GGA-PBEsol gives PbSnGePAs (P1, #1) (remark: doubtful: it relaxed to a cell whose proportions differ from the given one's by over 8%) a calculated band gap E_g of 0.00 eV.
GGA-PBEsol predicts that ZnSiO3 (R32, #155) has an a-axis lattice constant of 4.916 Å, a unit-cell parameter c of 12.77 Å, a mass density of 5.271 g/cm^3, a ⟨d_NN⟩ of 1.838 Å, a shortest O–neighbor distance in the first coordination shell of 1.789 Å and a longest center-to-vertex distance in the O coordination polyhedron of 1.946 Å. As measured, ZnSiO3 (ilmenite, R-3) has a density of 5.253 g/cm³ (X-ray density, powder X-ray diffraction).